Calculated properties

the reaction AlBr* + H* → Al* + HBr* on Mo(321) was studied in harmonic transition-state theory on RPBE//rev-vdW-DF2 (remark: only an estimate, as no saddle converged), where its log10 of the forward rate constant in s⁻¹ (200 °C, per site at unit coverages) equals -11.6, its log10 of the forward rate constant in s⁻¹ (300 °C, per site at unit coverages) equals -7.2, its log10 of the forward rate constant in s⁻¹ (400 °C, per site at unit coverages) equals -4.1 and its log10 of the backward rate constant in s⁻¹ (300 °C, per site at unit coverages) equals 12.7.
Ti(CH2)(CH3)Cp2 adsorbed on Si-terminated TiSi(210) (axes b < c < a) was studied in rev-vdW-DF2, where its net Bader charge on the adsorbate equals -0.97 e, its work function change on adsorption (one adsorbate per 1.95 nm²) equals -0.80 eV and its highest harmonic wavenumber of the adsorbate equals 3158 cm-1.
Ge at the Σ7 (21-30)[0001] symmetric tilt grain boundary in hcp Ru (one solute atom per 0.61 nm²) was studied in RPBE (remark: the same calculation in r2SCAN missed its lab check), where its segregation energy from a substitutional site in bulk Ru (negative if bound) (most stable site) equals -1.13 eV.
AlMe2(OiPr) adsorbed on 4H-SiC(0001), with one OH on each top Si atom (molecular adsorbate, areal density 1.02 nm⁻²) was studied in ωB97M-V//r2SCAN+rVV10 (remark: not checked against measurements; an idealized termination; counts from the monomer, though the vapour can be largely dimers), where its adsorption energy (negative if bound) equals -1.40 eV.
the gas-phase dissociation AlH(OMe) → AlH + OCH3 was studied in B2GP-PLYP-D3(BJ)//ωB97X-D3(BJ) (remark: not checked against measurements), where its bond dissociation energy at 0 K equals 3.50 eV.
MoO2Cl2 adsorbed on 2×1-reconstructed Si(100) with both atoms of each dimer terminated by one Cl apiece (10 Pa gas pressure, 1.18 nm² cell) was studied in transition-state theory on optB88-vdW//r2SCAN+rVV10 (remark: not checked against measurements), where its log10 of the equilibrium fractional coverage by the intact molecule, ignoring reactions (250 °C) equals -9.3.
Within CCSD(T)//ωB97X-D3(BJ), dissociative ionization of gaseous Mo(NH₃) by electron impact yielding Mo⁺ + NH₃ + 2 e⁻ (remark: not checked against measurements; a ground state's spin is unsure) is found to have a thermochemical threshold energy at 0 K of 7.31 eV.
Within B3LYP-D4/C-PCM with no outer waters, [CoF₅(OH)]3- (solvent: water) (OC-6 geometry, quintet) (remark: a species may have a lower form) is found to have a highest harmonic wavenumber of 3790 cm-1.
Within r2SCAN+rVV10, wurtzite-type GaN with boron substituted on 16.7% of the cation sites ((0001) film, +3% biaxial strain, one Ga₄₀B₈N₄₈ SQS, single-domain) (remark: not checked against measurements) is found to have an elastic constant C11 of 329 GPa, an elastic constant C12 of 96 GPa, an elastic constant C13 of 94 GPa, an elastic constant C33 of 389 GPa and an elastic constant C44 of 111 GPa.
Within PBE0-D3(BJ)/SMD//B3LYP-D4, Si–N bond rupture upon H₃PO₄ attack on the silicon nitride model compound Si(NH₂)₃-NH₂ in aqueous media (associative pathway, 3 additional explicit waters, etchant concentration 1 mol/L) (remark: this method missed its lab check) is found to have a Gibbs energy of the third transition state relative to the separated reactants (Si-O forms, 25 °C) of -46.6 kJ/mol, a Gibbs energy of the fourth intermediate relative to the separated reactants (adduct, 25 °C) of -83.4 kJ/mol, a Gibbs energy of the fourth transition state relative to the separated reactants (Si-N breaks, 25 °C) of -49.1 kJ/mol and a Gibbs energy of the product complex relative to the separated reactants (25 °C) of -92.5 kJ/mol.
Within HSE06-D3(BJ)//r2SCAN+rVV10 with a CCSD(T) cluster correction, the etch step (*N)2(*NH)SiCl + HF(g) → (*N)2(*NH)SiF + HCl(g) (HF replacing Cl) on β-Si₃N₄(0001) surface with 6.0 Cl atoms and 6.0 NH groups per nm² (simulation box with 1.50 nm² in-plane area) (remark: not checked against measurements) is found to have an adsorption energy before reaction (negative if bound) of -0.13 eV, a reaction energy (from the separated reactants to the separated products) of -0.56 eV, a reaction energy (from the separated reactants to the adsorbed products, before desorption) of -0.79 eV and a desorption energy of the gaseous product of 0.22 eV.
Within r²SCAN, interstitial H in amorphous In-Ga oxide (In:Ga = 1:1) (180-atom sample no. 1) (remark: a learned potential made the glass; the activation energy is too high, to judge by measurements) is found to have a long-range migration barrier from the deepest site (charge +1) of 1.40 eV.
polar orthorhombic (Pca21) HfO2 with Mn on 3.12% of the cation sites and compensating vacancies on 1.56% of the O sites (stress-free, one quasi-random Hf31MnO63 cell, uniform polarization reversal with the polar and spacer layers swapping roles) was studied in DFT-LDA (remark: not checked against measurements), where its energy of the reversed state relative to the start, with the dopants left in place equals 18.2 meV per formula unit and its spontaneous polarization (half the charge switched along c) equals 54.1 μC/cm².
Within HSE06 on r2SCAN geometries, an O atom (bonded to 4 In; to 3 In without the defect; 2.61 Å from the defect) at interstitial H (charge -1; as H on metal; nearest metals In at 1.8 Å, Ga at 1.9 Å, In at 2.8 Å, In at 3.0 Å and In at 3.2 Å) in amorphous multicomponent oxide with In, Ga and Zn cations in a mole ratio of 3:1:1 (remark: such values missed their lab check; a learned potential made the glass; usually not the lowest form at this charge) is found to have a quadrupole coupling C_Q of ¹⁷O of -1.83 MHz.
the Σ5 (310)[001] symmetric tilt grain boundary in rock-salt ZrN was studied in r²SCAN (remark: not checked against measurements), where its grain boundary energy equals 1.948 J/m² and its excess volume per area equals 0.68 Å.
Within rev-vdW-DF2, cyclo-CH₂CH₂CH₂CH₂CH₂_ads at the Ir(211) surface is found to have a zero-point energy change on adsorption of -0.09 eV, a net Bader charge on the adsorbate of 0.11 e, a work function change on adsorption (one adsorbate per 1.09 nm²) of -0.81 eV and a highest harmonic wavenumber of the adsorbate of 3006 cm-1.